DFT results

- CaLaRhNi (space group #38): DFT-LDA enthalpy of formation -0.4 eV atom⁻¹